Relaxed structures from a DFT study of Al on Zn's site at the threading screw (c-type) dislocation in ZnO (P63mc)

They can include metastable forms and reference structures, such as a clean host or a free molecule. Learned potentials proposed many of the starting structures, and made any amorphous part.

The defect in the dipole's cell (AlO336Zn335), relaxed in r2SCAN:
672
Lattice="17.7143 -19.567 2.6031 20.9673 19.567 -2.603 0 0 10.4225" pbc="T T T"
O 27.65 12.124 -1.485
O 18.052 12.101 -1.398
O 16.462 14.864 -1.386
O 21.237 12.127 -1.265
O 24.449 12.13 -1.294
O 19.622 14.958 -1.158
Zn 14.753 10.234 -1.066
O 22.84 14.952 -1.102
Zn 16.393 7.476 -0.857
Zn 27.7 10.247 -0.905
Zn 16.381 12.975 -0.855
Zn 26.089 7.438 -0.764
Zn 18.005 10.232 -0.793
O 21.218 17.765 -0.836
Zn 19.611 7.436 -0.669
Zn 21.228 10.246 -0.676
Zn 24.466 10.248 -0.712
Zn 26.09 13.047 -0.702
Zn 17.991 4.65 -0.582
Zn 22.85 7.447 -0.638
Zn 22.847 13.047 -0.594
Zn 19.608 13.052 -0.647
Zn 24.488 4.647 -0.53
Zn 21.234 4.653 -0.478
Zn 17.97 15.841 -0.547
Zn 21.222 15.838 -0.403
Zn 19.631 1.877 -0.237
Zn 22.88 1.873 -0.224
O 5.115 4.654 -0.112
O 32.228 1.859 0.04
Zn 24.445 -0.886 0.133
Zn 1.855 0.906 0.093
Zn 5.102 0.896 0.093
Zn 37.273 0.897 0.137
O 8.296 4.775 0.084
Zn 14.602 -0.887 0.182
Zn 8.304 0.852 0.189
O 9.763 2.128 0.171
O 34 4.641 0.233
O 29.108 -2.118 0.289
Zn 27.652 -0.842 0.282
Zn 33.921 0.874 0.259
O 9.988 7.458 0.418
Zn 16.348 -3.662 0.517
Zn 6.718 3.668 0.499
O 11.455 -4.642 0.617
Zn 26.058 -3.664 0.566
O 11.643 4.644 0.602
O 11.594 10.26 0.567
O 30.976 -4.65 0.704
O 30.783 4.643 0.738
Zn 11.535 1.543 0.752
O 13.211 7.464 0.785
Zn 13.133 -3.585 0.857
Zn 30.886 -1.555 0.856
Zn 32.462 3.58 0.943
Zn 9.822 3.923 0.924
Zn 8.274 6.579 0.855
O 29.241 7.453 0.933
O 14.809 10.271 0.915
Zn 27.606 -6.573 0.951
Zn 29.16 -3.927 1.026
O 8.279 -4.611 1.091
O 13.444 1.991 1.079
O 14.833 4.693 1.135
O 16.425 7.466 1.121
O 27.631 10.248 1.073
O 16.403 13.1 1.12
Zn 11.566 -6.493 1.244
O 32.78 -2.008 1.169
O 9.955 -1.71 1.2
O 27.648 4.611 1.222
Zn 11.535 6.523 1.217
O 26.031 7.439 1.214
O 18.02 10.276 1.184
Zn 30.867 -6.53 1.329
O 29.328 1.739 1.314
O 19.612 7.436 1.31
O 22.823 7.446 1.342
O 21.22 10.27 1.303
O 24.43 10.272 1.267
O 19.616 13.101 1.331
O 26.037 13.093 1.279
Zn 9.952 -9.317 1.388
O 5.098 -4.613 1.405
O 17.994 4.607 1.398
Zn 30.915 6.501 1.363
Zn 13.136 9.335 1.385
O 22.825 13.088 1.384
O 17.996 15.918 1.431
Zn 9.973 -3.686 1.508
O 21.214 4.618 1.502
O 24.435 4.626 1.452
Zn 29.304 9.323 1.549
Zn 8.35 -6.506 1.617
O 6.707 -1.807 1.579
O 26.038 1.831 1.629
Zn 29.319 3.698 1.65
Zn 14.736 12.133 1.55
O 21.213 15.895 1.575
Zn 32.492 -3.846 1.742
O 3.49 -1.805 1.739
O 35.696 -1.771 1.72
O 16.357 1.767 1.66
O 19.596 1.804 1.745
Zn 13.145 3.825 1.653
Zn 27.695 6.524 1.725
Zn 14.752 6.584 1.653
Zn 16.365 9.345 1.703
O 22.836 1.811 1.759
Zn 26.063 9.316 1.811
Zn 17.975 12.136 1.834
Zn 27.665 12.088 1.754
Zn 16.323 14.948 1.81
Zn 17.971 6.516 1.901
Zn 19.595 9.32 1.891
Zn 22.831 9.328 1.931
Zn 24.451 12.126 1.937
Zn 6.757 -3.737 2.004
Zn 16.334 3.72 1.992
Zn 21.212 6.524 2.011
Zn 24.449 6.531 1.963
Zn 21.208 12.126 1.966
O 17.931 -0.995 2.082
O 21.207 -0.98 2.077
O 24.47 -0.977 2.123
O 1.856 0.986 2.077
O 5.123 0.989 2.082
O 37.261 0.996 2.121
Zn 26.075 3.756 2.075
Zn 19.573 14.927 2.076
Zn 22.827 14.913 2.128
Zn 3.503 -3.731 2.172
O 14.567 -1.051 2.216
O 8.349 1.017 2.19
Zn 19.583 3.731 2.176
Zn 22.832 3.737 2.195
O 27.7 -0.964 2.299
Zn 8.26 -0.921 2.274
Zn 11.061 -0.64 2.258
Zn 30.474 0.659 2.315
Zn 14.635 0.957 2.283
Zn 27.621 0.976 2.275
O 33.888 1.039 2.288
O 19.569 -14.916 2.435
O 19.58 -3.754 2.364
O 22.837 -3.749 2.391
Zn 5.119 -0.953 2.439
Zn 33.984 -0.977 2.361
Zn 21.189 17.694 2.386
O 16.294 -14.924 2.531
O 16.326 -3.756 2.496
Zn 1.878 -0.945 2.488
Zn 37.313 -0.945 2.493
Zn 17.963 0.945 2.452
Zn 21.21 0.95 2.487
Zn 24.451 0.961 2.472
O 6.743 3.76 2.489
O 17.948 -12.136 2.628
O 21.2 -12.12 2.598
O 19.581 -9.328 2.635
O 17.964 -6.532 2.606
O 21.205 -6.527 2.554
O 26.092 -3.736 2.56
O 24.418 -12.078 2.72
O 22.816 -9.305 2.671
O 24.458 -6.526 2.659
O 11.542 1.123 2.697
O 14.703 -12.124 2.817
O 16.345 -9.344 2.752
O 14.725 -6.575 2.813
O 13.081 -3.798 2.845
Zn 16.296 -1.809 2.848
Zn 19.57 -1.831 2.796
Zn 22.825 -1.826 2.821
O 30.918 -1.083 2.807
Zn 3.489 1.831 2.801
O 8.343 6.57 2.832
O 26.071 -9.329 2.863
O 27.681 -6.546 2.93
Zn 6.711 1.829 2.911
Zn 35.642 1.8 2.907
O 32.386 3.781 2.939
O 9.945 3.852 2.876
Zn 17.954 -15.883 3.01
Zn 21.194 -15.885 2.99
O 13.098 -9.322 3.018
O 29.292 -3.816 2.977
Zn 26.053 -1.809 2.958
O 9.986 9.32 3.018
O 11.462 -12.118 3.135
Zn 17.976 -4.625 3.117
Zn 21.201 -4.624 3.062
Zn 5.091 4.635 3.108
Zn 14.716 -15.908 3.184
Zn 19.586 -13.085 3.179
Zn 22.803 -13.082 3.227
Zn 19.595 -7.446 3.224
O 11.492 -6.506 3.224
Zn 24.431 -4.621 3.153
Zn 9.815 1.921 3.218
O 11.597 6.495 3.199
Zn 16.357 -13.093 3.285
Zn 17.988 -10.28 3.297
Zn 21.199 -10.262 3.261
Zn 16.392 -7.465 3.346
Zn 22.809 -7.426 3.256
O 30.927 -6.493 3.312
Zn 14.777 -4.675 3.314
Zn 29.178 -1.885 3.304
O 30.819 6.478 3.348
Zn 24.398 -10.23 3.385
O 9.883 -9.309 3.367
Zn 26.012 -7.453 3.447
Zn 13.197 -1.935 3.405
Zn 8.248 4.684 3.39
Zn 34.109 4.659 3.396
O 13.203 9.292 3.364
Zn 13.137 -13.081 3.538
Zn 14.765 -10.265 3.485
Zn 27.592 -4.66 3.475
O 9.767 -3.834 3.478
Zn 32.567 1.931 3.478
O 29.244 9.312 3.53
O 14.818 12.106 3.527
Zn 27.639 -10.241 3.643
Zn 13.167 -7.451 3.645
O 8.25 -6.544 3.597
O 13.141 3.585 3.622
O 14.788 6.457 3.627
Zn 9.921 7.448 3.636
O 32.483 -3.595 3.71
O 29.07 3.669 3.701
O 27.616 6.532 3.709
O 16.411 9.283 3.68
O 27.631 12.112 3.732
Zn 11.552 -10.263 3.8
Zn 29.246 -7.433 3.757
Zn 11.546 -4.619 3.815
O 26.026 9.321 3.79
Zn 11.537 10.258 3.801
O 18.027 12.111 3.81
O 16.441 14.939 3.782
Zn 11.473 4.639 3.855
Zn 30.878 4.612 3.935
O 18.003 6.461 3.88
O 24.423 6.49 3.944
O 19.623 9.289 3.868
O 22.829 9.309 3.91
O 21.229 12.127 3.946
O 24.441 12.144 3.916
Zn 9.951 -7.45 4.013
Zn 30.812 -4.638 3.951
O 6.677 -3.645 3.994
O 11.348 -1.378 3.968
O 16.374 3.643 3.97
O 21.218 6.48 3.989
Zn 13.12 7.438 4.032
O 30.581 1.406 4.092
O 26.003 3.675 4.062
Zn 14.749 10.239 4.147
O 19.618 14.948 4.059
O 22.842 14.956 4.109
O 3.462 -3.671 4.151
O 19.594 3.671 4.154
O 22.81 3.673 4.175
Zn 29.3 7.457 4.157
Zn 9.556 -2.138 4.347
O 8.177 -0.79 4.254
O 14.621 0.839 4.282
O 27.667 1.008 4.255
Zn 12.78 1.726 4.339
Zn 14.689 4.608 4.327
Zn 16.349 7.429 4.349
Zn 27.685 10.238 4.316
Zn 16.365 13.043 4.321
Zn 8.273 -4.757 4.372
Zn 32.151 -1.751 4.438
O 5.054 -0.874 4.418
O 33.967 -0.841 4.358
O 17.948 0.888 4.429
Zn 17.978 10.235 4.408
O 21.223 17.761 4.369
O 1.843 -0.887 4.467
O 37.279 -0.884 4.47
O 21.206 0.892 4.467
O 24.442 0.885 4.457
Al 29.015 2.09 4.518
Zn 27.582 4.764 4.486
Zn 19.583 7.437 4.537
Zn 26.045 7.48 4.452
Zn 21.21 10.247 4.535
Zn 24.447 10.266 4.501
Zn 26.082 13.06 4.511
Zn 5.1 -4.649 4.63
Zn 17.939 4.636 4.631
Zn 22.821 7.458 4.576
Zn 19.596 13.041 4.563
Zn 22.837 13.052 4.617
Zn 21.193 4.656 4.732
Zn 24.416 4.671 4.689
Zn 17.968 15.821 4.677
O 16.358 -1.877 4.836
O 19.607 -1.874 4.778
O 22.876 -1.87 4.805
O 3.515 1.878 4.783
Zn 16.25 1.853 4.791
Zn 21.221 15.835 4.803
Zn 6.672 -1.867 4.9
Zn 35.602 -1.862 4.856
O 6.812 1.866 4.895
Zn 26.027 1.897 4.942
O 35.69 1.878 4.895
O 17.944 -15.808 4.99
O 21.203 -15.812 4.971
O 21.23 -4.645 5.043
Zn 3.464 -1.876 4.976
O 26.181 -1.83 4.953
Zn 19.564 1.872 4.967
Zn 22.818 1.877 4.993
O 17.972 -4.649 5.097
O 24.503 -4.633 5.139
O 10.14 1.885 5.149
O 5.146 4.646 5.091
O 14.68 -15.819 5.164
O 19.588 -13.035 5.158
O 22.829 -13.025 5.208
O 21.217 -10.233 5.241
O 19.599 -7.442 5.204
O 22.85 -7.424 5.236
O 29.516 -1.869 5.247
O 16.333 -13.04 5.265
O 17.98 -10.259 5.276
O 16.38 -7.487 5.324
O 14.792 -4.772 5.294
Zn 17.986 -0.891 5.303
Zn 21.23 -0.901 5.305
Zn 1.887 0.904 5.306
Zn 5.145 0.897 5.31
Zn 37.332 0.892 5.346
Zn 17.947 -17.733 5.42
O 24.451 -10.218 5.362
O 26.093 -7.441 5.424
O 27.753 -4.637 5.447
O 13.328 -2.122 5.381
Zn 24.484 -0.887 5.356
Zn 14.786 -0.845 5.398
Zn 8.487 0.89 5.394
O 32.683 2.117 5.42
O 8.404 4.653 5.36
O 34.127 4.769 5.376
O 13.091 -13.011 5.515
O 14.724 -10.238 5.464
Zn 27.839 -0.976 5.524
Zn 34.151 0.827 5.48
O 13.098 -7.459 5.629
Zn 19.604 -3.677 5.597
Zn 22.842 -3.679 5.619
O 10.002 7.446 5.616
Zn 19.581 -14.939 5.666
O 29.335 -7.454 5.737
Zn 16.369 -3.664 5.708
Zn 6.739 3.665 5.729
Zn 16.346 -14.949 5.765
Zn 21.197 -12.116 5.829
O 11.485 -10.265 5.781
Zn 17.995 -6.481 5.832
Zn 21.212 -6.477 5.787
O 11.446 -4.64 5.813
Zn 26.078 -3.657 5.795
O 11.633 4.642 5.828
O 11.596 10.247 5.78
Zn 17.982 -12.14 5.86
Zn 19.597 -9.301 5.867
Zn 22.808 -9.28 5.907
Zn 24.444 -6.468 5.893
O 30.976 -4.654 5.926
O 30.808 4.654 5.917
Zn 14.768 -12.12 6.037
Zn 24.394 -12.092 5.966
Zn 16.396 -9.336 5.986
O 9.878 -7.457 5.997
Zn 11.555 -1.536 5.961
Zn 8.329 6.495 6.05
O 13.2 7.439 6.009
Zn 26.037 -9.3 6.093
Zn 14.811 -6.577 6.064
Zn 27.665 -6.486 6.145
Zn 13.267 -3.917 6.133
Zn 30.995 1.535 6.113
Zn 9.955 3.588 6.069
O 29.233 7.475 6.138
O 14.809 10.244 6.125
Zn 13.159 -9.328 6.247
Zn 29.313 -3.596 6.161
Zn 32.627 3.914 6.234
O 8.258 -4.687 6.348
O 9.647 -1.986 6.291
O 29.04 2.068 6.281
O 14.812 4.609 6.3
O 16.41 7.432 6.326
O 27.646 10.29 6.294
O 16.452 13.006 6.3
Zn 11.542 -12.139 6.373
Zn 11.555 -6.517 6.427
O 13.138 1.713 6.41
O 26.022 7.476 6.431
O 18.031 10.23 6.385
O 32.485 -1.731 6.496
O 27.609 4.706 6.455
Zn 11.52 6.494 6.454
O 19.619 7.423 6.517
O 21.229 10.264 6.515
O 24.433 10.286 6.479
O 19.632 13.085 6.543
O 26.055 13.11 6.49
Zn 9.953 -9.324 6.597
Zn 30.857 -6.506 6.568
O 5.096 -4.6 6.611
O 17.996 4.61 6.614
Zn 30.912 6.538 6.557
O 22.83 7.442 6.555
Zn 13.137 9.313 6.593
O 22.839 13.092 6.596
Zn 13.116 3.69 6.718
O 21.225 4.611 6.713
O 24.445 4.614 6.668
Zn 14.754 12.109 6.742
O 18.03 15.916 6.665
Zn 32.467 -3.713 6.811
O 16.389 1.808 6.789
Zn 14.739 6.507 6.825
Zn 29.311 9.346 6.763
O 21.244 15.897 6.782
Zn 8.338 -6.575 6.866
Zn 9.946 -3.818 6.865
O 6.734 -1.761 6.873
O 35.721 -1.812 6.852
O 19.612 1.806 6.949
O 26.129 1.776 6.917
Zn 16.365 9.312 6.903
O 3.496 -1.798 6.958
O 22.865 1.803 6.974
Zn 29.307 3.887 6.986
Zn 27.682 6.599 6.989
Zn 26.073 9.354 7.031
Zn 18.016 12.075 7.046
Zn 17.971 6.518 7.11
Zn 19.612 9.302 7.102
Zn 22.844 9.326 7.143
Zn 24.471 12.14 7.149
Zn 16.446 14.795 7.061
Zn 6.755 -3.713 7.205
Zn 16.334 3.739 7.214
Zn 21.22 6.518 7.222
Zn 24.457 6.526 7.176
Zn 21.23 12.119 7.179
O 17.97 -0.984 7.292
O 21.238 -0.979 7.287
O 24.516 -0.988 7.336
O 1.878 0.986 7.289
O 5.155 1.001 7.295
O 37.291 0.987 7.334
Zn 26.092 3.735 7.286
Zn 19.619 14.911 7.284
Zn 22.859 14.917 7.34
O 17.967 -17.685 7.402
Zn 3.504 -3.726 7.389
O 14.743 -1.012 7.399
O 8.52 1.055 7.429
Zn 19.59 3.732 7.382
Zn 22.84 3.73 7.414
Zn 8.456 -0.952 7.495
O 27.879 -1.016 7.527
Zn 31.347 -0.693 7.55
Zn 12.029 0.646 7.468
Zn 14.833 0.926 7.483
O 34.055 1.007 7.474
O 19.594 -14.915 7.646
O 22.856 -3.752 7.599
O 19.602 -3.749 7.578
Zn 34.169 -0.939 7.564
Zn 17.979 0.957 7.648
Zn 27.822 0.984 7.589
Zn 21.254 17.692 7.605
O 16.335 -14.913 7.746
O 16.346 -3.754 7.698
Zn 37.32 -0.956 7.691
Zn 1.879 -0.945 7.7
Zn 5.126 -0.939 7.664
Zn 21.228 0.951 7.696
Zn 24.489 0.953 7.696
O 6.759 3.759 7.708
O 17.97 -12.13 7.839
O 21.22 -12.125 7.809
O 19.595 -9.328 7.847
O 17.978 -6.532 7.813
O 21.218 -6.531 7.766
O 26.11 -3.736 7.774
O 24.461 -12.123 7.941
O 22.835 -9.319 7.885
O 24.466 -6.524 7.872
O 11.55 -1.119 7.906
O 14.748 -12.076 8.016
O 16.365 -9.327 7.964
O 14.747 -6.562 8.041
Zn 19.604 -1.825 8.012
Zn 22.859 -1.828 8.03
O 30.866 1.089 7.99
Zn 3.513 1.835 8.009
O 8.357 6.573 8.025
O 26.077 -9.338 8.07
O 27.697 -6.564 8.121
O 13.145 -3.847 8.085
Zn 16.38 -1.823 8.12
Zn 26.131 -1.797 8.139
Zn 6.79 1.812 8.061
O 10.006 3.8 8.057
Zn 17.981 -15.883 8.223
Zn 21.218 -15.885 8.199
O 13.105 -9.309 8.227
O 29.346 -3.787 8.151
Zn 35.711 1.818 8.181
O 32.477 3.814 8.181
O 9.979 9.314 8.23
Zn 17.999 -4.626 8.317
Zn 21.222 -4.626 8.273
Zn 5.107 4.624 8.33
Zn 14.751 -15.903 8.375
Zn 19.602 -13.085 8.392
Zn 22.82 -13.091 8.443
O 11.48 -12.1 8.355
Zn 19.607 -7.446 8.435
O 11.492 -6.488 8.41
Zn 24.451 -4.617 8.376
Zn 13.277 -1.916 8.426
O 11.595 6.505 8.435
Zn 16.375 -13.083 8.492
Zn 18.001 -10.276 8.512
Zn 21.211 -10.266 8.473
Zn 22.823 -7.436 8.466
O 30.925 -6.513 8.548
Zn 32.608 1.886 8.538
Zn 8.309 4.673 8.527
O 30.844 6.484 8.538
Zn 24.418 -10.263 8.59
O 9.886 -9.282 8.578
Zn 16.415 -7.458 8.573
Zn 26.026 -7.458 8.644
Zn 14.842 -4.676 8.599
Zn 27.645 -4.668 8.612
Zn 9.892 1.937 8.618
O 13.204 9.303 8.574
Zn 14.783 -10.23 8.701
Zn 29.236 -1.939 8.734
O 13.322 3.835 8.688
Zn 34.181 4.664 8.684
O 29.251 9.298 8.741
O 14.828 12.098 8.725
Zn 13.195 -12.993 8.767
Zn 13.169 -7.436 8.845
O 8.303 -6.451 8.841
O 32.654 -3.849 8.78
O 9.95 -3.579 8.834
O 14.839 6.544 8.806
Zn 27.64 -10.259 8.851
O 29.301 3.575 8.926
Zn 9.918 7.444 8.857
O 16.431 9.315 8.884
Zn 11.555 -10.237 9.013
Zn 29.245 -7.446 8.977
Zn 11.542 4.619 9.027
O 27.663 6.456 8.962
O 26.048 9.295 9.007
Zn 11.532 10.245 9.01
Zn 11.617 -4.631 9.067
Zn 30.876 -4.63 9.128
O 18.024 6.473 9.092
O 19.64 9.285 9.081
O 22.842 9.301 9.121
Zn 9.971 -7.427 9.247
O 6.717 -3.638 9.183
O 11.741 1.379 9.18
O 16.414 3.647 9.203
Zn 30.968 4.633 9.183
O 21.24 6.476 9.2
O 24.448 6.473 9.153
Zn 13.137 7.447 9.224
O 31.083 -1.374 9.281
O 26.078 3.657 9.26
O 3.496 -3.669 9.367
O 19.632 3.672 9.362
O 22.853 3.673 9.391
Zn 29.325 7.442 9.379
Zn 8.402 -4.6 9.54
O 8.473 -0.832 9.495
O 34.238 -0.796 9.544
O 14.914 0.793 9.465
Zn 6.741 -7.419 9.564
Zn 32.873 -2.157 9.647
Zn 10.314 -1.719 9.552
O 5.149 -0.882 9.641
O 18.04 0.878 9.628
O 27.847 0.86 9.588
Zn 13.533 2.139 9.558
Zn 14.817 4.758 9.582
O 1.898 -0.886 9.679
O 37.365 -0.874 9.67
O 21.257 0.892 9.676
O 24.509 0.89 9.672
Zn 29.694 1.731 9.677
Zn 27.757 4.608 9.659
Zn 5.151 -4.629 9.844
O 19.575 -1.873 9.994
O 22.842 -1.874 10.012
Zn 6.845 -1.846 10.003
O 3.482 1.88 9.991
O 6.732 1.882 10.05
O 16.278 -1.863 10.105
O 26.093 -1.866 10.123
Zn 16.419 1.87 10.109
Zn 26.186 1.86 10.06
O 17.96 -15.811 10.205
O 21.215 -15.808 10.179
Zn 3.533 -1.868 10.179
Zn 35.76 -1.874 10.169
O 35.584 1.859 10.167
O 17.94 -4.643 10.301
O 21.208 -4.646 10.254
O 14.707 -15.819 10.366
O 19.586 -13.03 10.37
O 22.826 -13.036 10.421
O 19.58 -7.437 10.415
O 22.829 -7.432 10.445
O 24.469 -4.646 10.357
O 12.95 -1.883 10.357
O 16.338 -13.032 10.474
O 17.964 -10.242 10.49
O 21.205 -10.235 10.452
O 16.339 -7.442 10.549
Zn 17.944 -0.893 10.52
Zn 21.204 -0.9 10.515
Zn 17.971 -17.736 10.637
O 24.434 -10.238 10.566
O 26.048 -7.488 10.624
O 27.641 -4.768 10.594
O 14.683 -4.652 10.569
O 13.115 -13.017 10.744
O 14.721 -10.228 10.68
O 13.083 -7.447 10.826
Zn 19.583 -3.678 10.806
Zn 22.821 -3.679 10.831
Zn 19.595 -14.936 10.877
Zn 16.368 -14.939 10.969
Zn 21.2 -12.118 11.04
O 11.489 -10.255 10.991
O 29.318 -7.461 10.961
Zn 21.199 -6.478 10.997
Zn 17.984 -12.125 11.071
Zn 19.591 -9.297 11.079
Zn 22.802 -9.288 11.114
Zn 17.98 -6.472 11.05
Zn 24.425 -6.48 11.098
Zn 24.4 -12.113 11.164
Zn 16.383 -9.301 11.199
O 9.887 -7.445 11.223
Zn 14.786 -12.104 11.263
Zn 26.016 -9.335 11.305
Zn 14.756 -6.493 11.26
Zn 13.158 -9.307 11.461
Zn 11.557 -12.127 11.578
O 17.926 -17.688 12.619
